Simulation summary

DFT (r2SCAN) run on LaY2Ni4Al2 [C2/m] finished: ⟨V_Bader⟩(La) = 22.7 Å³, ⟨V_Bader⟩(Y) = 16.6 Å³, ⟨V_Bader⟩(Ni) = 21.1 Å³, ⟨V_Bader⟩(Al) = 13.6 Å³
DFT (r2SCAN) run on Y4ZnAl12 [Im-3m] finished: ⟨V_Bader⟩(Y) = 16.3 Å³, ⟨V_Bader⟩(Zn) = 23.7 Å³, ⟨V_Bader⟩(Al) = 19.7 Å³